Calculated properties

With DFT-PBE, we obtain for the (10-10) surface of MnNbC2 [P63/mmc] (4.9 Å film) (remark: doubtful) a density of electronic states g(E) within roughly 0.2 eV on either side of the Fermi level of 0.677 states/eV per atom.
Calculations on Hf2Ta3 [C2/m] with DFT (LDA) yield a density of electronic states g(E) within roughly 0.2 eV on either side of the Fermi level of 1.321 states/eV per atom.